Computed values

compound; space group; case; functional; remark; result
GePdPtSi; P21/m; -; DFT (PBE); doubtful: it includes the strain energy of another functional's geometry; formation energy per atom -0.52 eV atom⁻¹
GeO6Ti2; C222; -; DFT (PBEsol); -; "relative permittivity ε_r (electronic contribution, averaged over directions) 3.234; orientationally averaged refractive index in the long-wavelength limit 1.798"
PbTiO3; Pm; Ga substituting for Pb, 1 in 6; DFT (PBE); -; "a-axis lattice constant 3.826 Å; unit-cell parameter b 3.823 Å; length of lattice vector c 4.815 Å; average distance from the dopant site to its 4 nearest neighbors 2.048 Å; atomic volume change ΔΩ/Ω_0 0.217 %"
calcium tin germanide (Ca2SnGe2); P4/mbm; V_Ca[0], 30-atom cell, from the pure elements; SevenNet-l3i5 (machine-learned potential); -; formation enthalpy 2.23 eV